First-principles data

Experimentally, ZrSi (phase not stated) has a band gap of 0 eV (metallic, no gap).
Task: estimate the r2SCAN+D3(BJ) result for β-ZrSi (Cmcm).
Answer: calculated energy gap 0.00 eV

Q: What does MACE-MPA-0 (machine-learned potential) give for FeRu4In5 (P4/mmm) (at 10 GPa)?
A: The average volume per atom is 15.9 Å3/atom.

Q: What does r2SCAN meta-GGA give for NaIn<sub>3</sub>As<sub>2</sub>Se<sub>2</sub> (P-4m2, no. 115)?
A: The formation energy per atom is -0.68 eV/atom.

Task: estimate the HSE06 hybrid DFT result for the La-Rh-Zn compound LaRhZn (P-62m, no. 189).
Answer: D(E) averaged from about 0.2 eV below to about 0.2 eV above E<sub>F</sub> 0.376 states/eV per atom

Q: What does HSE06+D3(BJ) give for C<sub>6</sub>H<sub>2</sub>Br<sub>2</sub>N<sub>2</sub>O (P2<sub>1</sub>2<sub>1</sub>2<sub>1</sub>, no. 19) (at 1 GPa)?
A: The calculated lowest direct band-gap energy E<sub>dir</sub> is 2.761 eV.

Q: What does rev-vdW-DF2 give for YZnPS (R-3m, no. 166)?
A: The calculated energy gap is 1.00 eV.

Task: estimate the r2SCAN meta-GGA result for cesium silver gold sulfide (Cs<sub>6</sub>AgAuS<sub>2</sub>) (P-6m2, no. 187) (remark: doubtful).
Answer: hole effective mass (harmonic mean over directions) 3.505 m₀

Task: estimate the TPSS result for the Co-Ni-Pt compound Co<sub>2</sub>NiPt<sub>3</sub> (P3m1, no. 156).
Answer: net magnetic moment μ 0.92 μB/atom

Q: What does PET-OMat-S (machine-learned potential) give for the Cr-Co-Ga compound CrCo<sub>4</sub>Ga<sub>3</sub> (P4/mmm, no. 123)?
A: The average volume per atom is 11.9 Å3/atom.

Task: estimate the PET-OMat-S+D3(BJ) (machine-learned potential) result for the Li-Nb-Ir-Al compound LiNbIrAl (F-43m, no. 216).
Answer: incompressibility 183 GPa

Q: What does DFT (PBEsol) give for stibivanite (Sb2VO5) (C2/c) (spins alternating (001) planes)?
A: The net magnetic moment μ is 0.00 μB/atom.

Q: What does rev-vdW-DF2 give for C<sub>16</sub>H<sub>11</sub>BrO (P2<sub>1</sub>/c, no. 14) (at 1 GPa)?
A: The hole effective mass (harmonic mean over directions) is 3.854 m₀.

Q: What does DFT (PBEsol) give for Ga2SbNAs2 (P3m1)?
A: The D(E) averaged from about 0.4 eV below to about 0.4 eV above E<sub>F</sub> is 0.343 states/eV per atom.

Task: estimate the r2SCAN+D3(BJ) result for titanium tin platinum sulfide (Ti<sub>2</sub>SnPtS<sub>8</sub>) (P2/m, no. 10) (+0.5% biaxial strain in the (001) plane).
Answer: maximum distance from Sn to its first-shell neighbors 2.572 Å and lattice strain Δd/d<sub>0</sub> of the (001) planes -0.451 %

Task: estimate the r2SCAN meta-GGA result for Ag2ZnSiO4 (I-4).
Answer: calculated lowest direct band-gap energy E<sub>dir</sub> 1.209 eV

Task: estimate the DFT (PBEsol) result for the Ti-Ta-Co-Al compound Ti<sub>2</sub>Ta<sub>2</sub>CoAl<sub>7</sub> (Imm2, no. 44) (-1% biaxial strain in the (001) plane).
Answer: average volume per atom 14.9 Å3/atom

Task: estimate the r2SCAN meta-GGA result for Sc<sub>4</sub>GaC<sub>2</sub>Pb (P-6m2, no. 187).
Answer: average volume per atom 18.0 Å3/atom

Q: What does HSE06 hybrid DFT give for Ba2Sr4N3H3 (C2/m)?
A: The calculated energy gap is 2.61 eV.

Q: What does MACE-MPA-0 (machine-learned potential) give for zirconium lead carbide (Zr<sub>3</sub>PbC) (Cmcm, no. 63)?
A: The incompressibility is 128 GPa.

Q: What does DFT (PBEsol) give for lanthanum yttrium silicide (LaY<sub>3</sub>Si<sub>4</sub>) (Cm, no. 8) (Cm order with 39% unlike pairs)?
A: The D(E) averaged from about 0.4 eV below to about 0.4 eV above E<sub>F</sub> is 0.610 states/eV per atom and the E<sub>rel</sub> (reference: Amm2 ordering, 39% unlike pairs) is -9.743 meV/atom.

Q: What does r2SCAN+rVV10 give for tin indium telluride (Sn<sub>2</sub>In<sub>2</sub>Te<sub>5</sub>) (P3m1, no. 156) (P3m1 order with 36% unlike pairs)?
A: The crystallographic density D<sub>x</sub> is 6.439 g/cc, the average nearest-neighbor distance ⟨d<sub>NN</sub>⟩ is 2.999 Å, the lattice parameter a is 4.338 Å and the lattice parameter c is 34.97 Å.

Task: estimate the DFT (PBEsol) result for silver selenide (Cmcm, no. 63).
Answer: Voigt–Reuss–Hill shear modulus 9.56 GPa, E<sub>VRH</sub> 25.80 GPa, Poisson's ratio from the Hill-averaged bulk and shear moduli 0.349, longitudinal wave velocity of the polycrystalline aggregate 2.338 km/s and polycrystalline shear wave velocity 1.126 km/s

Task: estimate the DFT-LDA result for Sn<sub>2</sub>H<sub>2</sub>Cl<sub>4</sub> (P2<sub>1</sub>/c, no. 14) (at 1.5 GPa).
Answer: calculated energy gap 3.17 eV

Task: estimate the DFT (PBEsol) result for La6GeSb2 (Amm2).
Answer: formation energy per atom -0.82 eV/atom